monoclinic GeO$_6$SiTi (P2), uniaxially strained by -3.6% along [001], zero transverse strain by mBJ (remark: doubtful) => hole eff. mass (directional harmonic avg.) 3.140 m_e
K6TaNbO16 (C2) by LDA (remark: doubtful) => hole eff. mass (directional harmonic avg.) 3.972 m_e